Calculated properties

[RPBE//r2SCAN+rVV10] Ru(0001) with 6.0 Cl per nm² on its terrace, etch step *RuO + *Cl → RuOCl(g) (the Ru is an adatom, and takes Cl from the terrace), 1.01 nm² cell (remark: not checked against measurements; a structure isn't fully relaxed; other bonds change too; the open-shell product is less sure): reaction energy to the separated products = 2.86 eV, ΔE_des of the volatile product from its most stable adsorbed configuration located = 3.50 eV